crystal	symmetry	theory	result
Ca2CoRhH6	Fm-3m, no. 225	r²SCAN	phonon-limited resistivity at 300 K along the best direction in r2SCAN 3.88 μΩ cm; ratio of the highest to the lowest resistivity by direction in r2SCAN 1; phonon-limited resistivity at 77 K by Ziman's formula in r2SCAN 0.38 μΩ cm; rise of the phonon-limited resistivity with temperature at 300 K in r2SCAN 0.626 % per K; Drude lifetime of the electrons at 300 K in r2SCAN 54.8 fs; plasma energy in r2SCAN 4.80 eV
NaAlSiO4	I-4, no. 82	PBEsol	largest coupling of a shear thickness vibration 8.1 %; largest transverse coefficient e31,f of a clamped film 0.54 C/m²; largest harvesting figure e31,f²/ε 4.9 GPa